First-principles data

When SiH<sub>4</sub> on Me-amd-precovered Rh(111) (2.5 Me-amd/nm²) (1.57 nm² cell, Me-amd: N,N'-dimethylacetamidinate) is calculated with optB88-vdW//rev-vdW-DF2 (remark: the same calculation in rev-vdW-DF2 missed its lab check on clean surfaces; it may split as it lands), the adsorption energy E<sub>ads</sub> (negative = bound) is -0.23 eV.

When a Ga atom (bonded to 4 O; 3.75 Å from the defect) at interstitial H (charge +1; as a hydroxyl; nearest metals Ga at 2.4 Å, Ga at 2.5 Å, In at 2.6 Å, Ga at 2.9 Å and In at 3.3 Å) in amorphous indium gallium oxide with an atomic In:Ga ratio of 1:2 is calculated with HSE06 on r2SCAN geometries (remark: such values missed their lab check; a learned potential made the glass; includes a lasting rearrangement of the glass), the quadrupole interaction constant C_Q of the ⁷¹Ga nucleus is -30.2 MHz.

When Fe<sub>C</sub> in 4H-SiC in P6<sub>3</sub>mc (4H polytype, quasi-cubic (k) C site, q = +1, 1 unpaired electron, Fe relaxed off-site into an interstitial-plus-vacancy-like configuration) is calculated with PBEsol (remark: from a small supercell, whose images affect the defect strongly), the distance r(Fe–Si) to the 4th nearest Si (counting atoms neighbouring Fe or its site before relaxation) is 2.90 Å and the radial force constant for the 4th shortest Fe–Si contact (counting Si atoms neighbouring Fe or its unrelaxed site) is -2.4 eV/Å².

When an In atom (bonded to 6 O; 2.79 Å from the defect) at interstitial H (charge +1; as a hydroxyl; nearest metals Ga at 2.7 Å, Ga at 2.7 Å, In at 2.8 Å, In at 2.8 Å and In at 3.0 Å) in amorphous In-Ga-Zn oxide (In:Ga:Zn = 4:1:1) is calculated with LAK on r2SCAN geometries (remark: such values missed their lab check, which had only other elements; a learned potential made the glass), the ¹¹⁵In NQCC (C_Q) is 236 MHz.

We ran DD-RSH-CAM on Bi<sub>Se</sub> in cristobalite-like GeSe<sub>2</sub> in I-42d (remark: a charge may not be stable; this method missed its lab check) and found that its maximum stable charge state is 3 e.

We ran HSE06 on r2SCAN+rVV10 geometries on a MoSe<sub>2</sub> stack of 5 layers with layer stacking AbA BcB CaC AbA CaC, sites lettered from the bottom (stacking listed bottom to top, anions in uppercase) (remark: not checked against measurements) and found that its energy of the conduction band bottom at 0.56 of the Γ-to-K line with the top-side vacuum level set to zero is -3.929 eV, its layer-resolved CBM weight (layer 1, numbered bottom to top) is 22 %, its layer-resolved CBM weight (layer 2, numbered bottom to top) is 38 %, its layer-resolved CBM weight (layer 3, numbered bottom to top) is 26 %, its layer-resolved CBM weight (layer 4, numbered bottom to top) is 10 % and its layer-resolved CBM weight (layer 5, numbered bottom to top) is 3 %.

We ran r2SCAN on r2SCAN+rVV10 geometries on a surface Hf atom (bonded to 6 O; 0.8 Å below the adsorbate-free surface's top heavy atom) beside intact adsorbed CO on bare monoclinic HfO2(001) (coverage 0.95 per nm²) (remark: the surface is metastable, as it has a lower form; a bond of the surface opens) and found that its Bader charge on Hf in the ground state is 2.64 e and its atoms-in-molecules (AIM) charge on Hf with the core vacancy present and its charge counted is 2.77 e.

When an O atom (bonded to 2 Ga and 2 Zn; 2.26 Å from the defect) at an O vacancy holding two H (charge 0; as two H on metals; the missing O was bonded to 2 Ga and 2 Zn; nearest metals Zn at 1.9 Å, Ga at 2.0 Å, Ga at 2.1 Å, Zn at 2.4 Å and Zn at 3.4 Å) in amorphous oxide with a metal composition of In:Ga:Zn = 1:3:2 is calculated with LAK on r2SCAN geometries (remark: such values missed their lab check; a learned potential made the glass), the ¹⁷O quadrupole coupling constant (C_Q) is 3.38 MHz.

When the recoil ejection of AlF2 from the surface of rearranged form of amorphous Al2O3 with F, then modified (O replaced by 2 F: 0.9 per nm²) (COM kick to AlF<sub>2</sub> along the outward normal, 2 Al-O bonds to slab, group's Al at depth 1.32 Å from topmost atom, A<sub>cell</sub> = 1.11 nm², T = 0 K) is calculated with RPBE on r2SCAN geometries (remark: not checked against measurements; a learned potential made the glass), the E<sub>removal</sub> (neutral AlF<sub>2</sub> to infinite separation, unrelaxed) is 6.40 eV.

We ran B3LYP-D4/C-PCM on the aqueous cleavage of the Si-O bond of Si(OH)-O at a corner of the cube Si8O12, whose other corners bear H (a cluster model of SiO2) by water (helped by H3PO4) (3 additional explicit water molecules, 1 M etchant, associative mechanism) (remark: this method missed its lab check) and found that its ΔG(lower → upper point) at T = 25 °C using the barrier-determining pair from ωB97M-V is 88.4 kJ/mol.

We ran DD-RSH-CAM on Au on Sc's site in ScAl7N8 in Cm (an ordered alloy) (remark: a charge may not be stable; the carriers may be the host's own; a further charge may be stable) and found that its maximum stable charge state is 2 e.

When CH<sub>2</sub>C(C)O adsorbed on the Al/Ru termination of RuAl(110) is calculated with optB88-vdW//rev-vdW-DF2 (remark: the same calculation in rev-vdW-DF2 missed its lab check), the formation energy referenced to gas-phase CH<sub>4</sub>, H<sub>2</sub>O and H<sub>2</sub> is 3.22 eV.